Simulation summary

compound  theory  remark  thermochemical threshold energy at 0 K [eV]
gas-phase ion-pair formation e⁻ + GaMe2(iBu) → GaMe2⁻ + iBu⁺ (rearranged) + e⁻  ωB97M-V//ωB97X-D3(BJ)  not checked against measurements  8.48
gas-phase ion-pair formation e⁻ + Si(OMe)(OEt) → Si(OMe)⁺ + OEt⁻ + e⁻  B2GP-PLYP-D3(BJ)//ωB97X-D3(BJ)  not checked against measurements  9.29
gas-phase dissociative electron attachment e⁻ + YH(NHMe)2 → Y(NHMe)2 + H⁻  B2GP-PLYP-D3(BJ)//ωB97X-D3(BJ)  not checked against measurements  2.43
ionizing collision of an electron with a free InFBr2 molecule producing InFBr + Br⁺ + 2e  PBE0-D3(BJ)//ωB97X-D3(BJ)  not checked against measurements  14.84
the gas-phase dissociative ionization e⁻ + BiPh2 → BiPh + Ph⁺ + 2 e⁻  r²SCAN-D4//ωB97X-D3(BJ)  not checked against measurements  10.29
the gas-phase ion-pair formation e⁻ + GeF4(PMe3) → GeF3(PMe3)⁺ (as loosely held pieces) + F⁻ + e⁻  B2GP-PLYP-D3(BJ)//ωB97X-D3(BJ)  not checked against measurements  7.12
dissociative attachment process e + RuCl2(NH2) → Cl⁻ + RuCl(NH2) in the gas phase  B2GP-PLYP-D3(BJ)//ωB97X-D3(BJ)  not checked against measurements  -0.33
the gas-phase dissociative electron attachment e⁻ + SiH2(NEt2) → SiH2⁻ + NEt2  r²SCAN-D4//ωB97X-D3(BJ)  not checked against measurements  1.66
gas-phase dissociative ionization e⁻ + ZrCl(NMe2) → ZrCl + NMe2⁺ + 2 e⁻  CCSD(T)//ωB97X-D3(BJ)  not checked against measurements; a ground state's spin is unsure; the ion is taken intact, though it has a lower isomer  13.17
gas-phase ion-pair formation e⁻ + B(OiPr)3 → B(OiPr)2⁺ + OiPr⁻ + e⁻  ωB97M-V//ωB97X-D3(BJ)  not checked against measurements  9.54
gas-phase ion-pair formation e⁻ + B(allyl)Me2 → B(allyl)Me⁺ + CH3⁻ + e⁻  r²SCAN-D4//ωB97X-D3(BJ)  not checked against measurements  10.15
gas-phase dissociative attachment (e + Ru(CO)(PF3) → PF3⁻ + Ru(CO))  B2GP-PLYP-D3(BJ)//ωB97X-D3(BJ)  not checked against measurements; a ground state's spin is unsure  2.34
gas-phase ion-pair formation e⁻ + SeMe(NHMe) → Se(NHMe)⁺ + CH3⁻ + e⁻  ωB97M-V//ωB97X-D3(BJ)  not checked against measurements  10.31
gas-phase dissociative electron attachment e⁻ + Co(EtCp)H → Co(EtCp) + H⁻  ωB97M-V//ωB97X-D3(BJ)  not checked against measurements  2.26
gas-phase dissociative ionization e⁻ + IrCp(NMe3) → IrCp⁺ + NMe3 + 2 e⁻  PBE0-D3(BJ)//ωB97X-D3(BJ)  not checked against measurements  8.20
the gas-phase dissociative electron attachment e⁻ + RuS2 → RuS⁻ + S  PBE0-D3(BJ)//ωB97X-D3(BJ)  not checked against measurements; a ground state's spin is unsure  2.03